First-principles data

With rVV10, we obtain for Nb4WSe10 [R3m] a volume of 22.4 Å³/atom.

With PET-OMat-S (machine-learned potential), we obtain for FeBaN3 [Pmc2_1] a lowest optical phonon at the zone centre (negative if imaginary) of -59.44 cm⁻¹.

Calculations on Rb2PbSe2O8 [R-3m] with PBEsol yield a bulk modulus of 39 GPa.

Calculations on NbTaC2 [P-6m2] with PBEsol+DMFT yield a calculated band gap of 0.00 eV.